First-principles data

reaction HI* → H* + I* on Ru(0001) precovered with 1.9 chd per nm², 1.59 nm² cell, chd: 1,3-cyclohexadiene by optB88-vdW//rev-vdW-DF2 (remark: the same calculation in rev-vdW-DF2 missed its lab check on clean surfaces' barriers; the clean surface's value is doubtful; the saddle is mainly another motion than the bond's breaking; the clean surface's cell may differ in width; the top lies below the separated reactants or products) -> transition-state energy relative to that on the clean surface, both referenced to the gas phase 0.00 eV